Calculations on one In atom filling a single Al vacancy in the top atomic layer of the Al-terminated (100) facet of NiAl with rev-vdW-DF2 (remark: this method missed its lab check on pure metals; run without spin, though it may be magnetic) yield an energy of segregation from the corresponding site 5.7 Å deep to this site (negative if favorable) of -1.52 eV. Calculations on Nb substituting for one Co atom in the top layer of Co/Si-terminated CoSi2(110) with RPBE on rescaled rev-vdW-DF2 geometries (remark: the same calculation in rev-vdW-DF2 missed its lab check on pure metals; reference state: metastable, as the impurity lies lower away from the site) yield an energy of segregation from the corresponding site 3.8 Å deep to this site (negative if favorable) of -1.04 eV.